First-principles data

compound & symmetry & system & functional & calculated energy gap [eV] \\
\hline
BrF₆K(11-20) surface & R-3m & 11.5 Å film & HISS+SOC & 5.4 \\
NbPo2H & R3m & sheet, 3 layers & HSE06+D3 & 1.2 \\
PS₄Sc₅(010) surface & Immm & 10.3 Å film & optB88-vdW & 0.0 \\
MgZnPbSnTe4 & P2/m & - & HSE & 0.0 \\